First-principles data

Calculations on Ge_Si-C_Si in α-quartz silicon dioxide (μ_tot(q = -1) = 1 μB, μ_tot(q = -2) = 0 μB) with DD-r²SCAN (remark: one charge is never the lowest (negative U); the same atoms are lower as another defect; such values missed their lab check) yield a lattice relaxation energy in charge state -1, starting from the relaxed structure of charge state -2 of 2.01 eV, a mean number of phonons emitted (Huang–Rhys factor) on relaxing in charge state -1 from the charge -2 geometry of 67, an accepting-mode phonon energy ħΩ for charge state -1, along the -1/-2 configuration coordinate of 26 meV, a lattice relaxation energy in charge state -2, starting from the relaxed structure of charge state -1 of 2.09 eV, a mean number of phonons emitted (Huang–Rhys factor) on relaxing in charge state -2 from the charge -1 geometry of 76 and an accepting-mode phonon energy ħΩ for charge state -2, along the -1/-2 configuration coordinate of 24 meV.
With r2SCAN, we obtain for Si_Hf-C_O in monoclinic hafnium dioxide (space group P2₁/c) (4-fold Hf-coordinated O site, mean distance 2.20 Å, total magnetic moment 1 μB for q = +1 and 0 μB for q = 0) (remark: it has rearranged away from the named sites; one charge is never the lowest (negative U); such values missed their lab check) a lattice relaxation energy in charge state +1, starting from the relaxed structure of charge state 0 of 1.17 eV, a mean number of phonons emitted (Huang–Rhys factor) on relaxing in charge state +1 from the charge 0 geometry of 31, an accepting-mode phonon energy ħΩ for charge state +1, along the +1/0 configuration coordinate of 33 meV, a lattice relaxation energy in charge state 0, starting from the relaxed structure of charge state +1 of 1.10 eV, a mean number of phonons emitted (Huang–Rhys factor) on relaxing in charge state 0 from the charge +1 geometry of 30 and an accepting-mode phonon energy ħΩ for charge state 0, along the +1/0 configuration coordinate of 30 meV.